DFT results

L12 CrPt3 (-0.75% biaxial strain in the (001) plane) was studied in BEEF-vdW (remark: without LO-TO splitting), where its highest phonon wavenumber at q = 0 (without LO–TO splitting) equals 194 cm⁻¹. Within r2SCAN+D3(BJ), chalcopyrite AgInS2 (-1.5% biaxial strain in the (001) plane) is found to have a calculated E_g^dir of 0.829 eV. As measured, unstrained AgInS2 (tetragonal chalcopyrite, I-42d) has a band gap of 1.87 eV. Within PBEsol, trigonal tin cadmium zinc oxide SnCdZnO3 [P-3m1, no. 164] is found to have a B_0 of 138 GPa. Within r²SCAN, orthorhombic aluminum zirconium oxide Al2ZrO5 [Cmcm, no. 63] is found to have a lowest q = 0 optical phonon frequency ν_opt (minus sign if imaginary) of -54.96 cm⁻¹, a relative permittivity ε_r (electronic contribution, averaged over directions) of 3.441 and a directionally averaged long-wavelength refractive index of 1.855. rhombohedral SrAlGaB2O7 [R3, no. 146] (+3% biaxial strain in the (0001) plane) was studied in optPBE-vdW, where its cell volume per atom equals 15.2 Å^3/atom. monoclinic Y2Fe2CSi2 [C2/m, no. 12] (at 3 GPa) was studied in r²SCAN (remark: without LO-TO splitting), where its highest phonon wavenumber at q = 0 (without LO–TO splitting) equals 873 cm⁻¹. Within r2SCAN+D3(BJ)-ATM, monoclinic calcium lanthanum niobium oxide Ca2LaNbO6 [C2/m, no. 12] is found to have a lowest q = 0 optical phonon frequency ν_opt (minus sign if imaginary) of -62.50 cm⁻¹, a relative permittivity ε_r (electronic contribution, averaged over directions) of 4.329 and a directionally averaged long-wavelength refractive index of 2.081. Within r2SCAN+D4, hexagonal Fr6Se2IBr [P-6m2, no. 187] (remark: doubtful) is found to have a harmonic average of the effective mass of holes over crystal directions of 3.873 m_0.